crystal & symmetry & system & functional & result \\
\hline
ScTiGe & P4/nmm & - & PET-OMat-S (machine-learned potential) & elastic constant C44 53.59 GPa; Poisson's ratio (Hill average) 0.262; longitudinal speed of sound in a polycrystal 5.800 km/s; transverse speed of sound in a polycrystal 3.296 km/s; elastic Debye temperature 411.3 K \\
HfTiPd6 & P4/mmm & 1 + 1 superlattice & HSEsol & density of states within about 0.4 eV of the Fermi level 0.437 states/eV per atom \\
FeCl₂ & - & freestanding sheet, two layers, parallel, Cl over Cl & r2SCAN+rVV10 & work function 5.42 eV \\
ZrCoGe & Pnma & - & GGA-PBEsol & energy of formation -0.79 eV per atom \\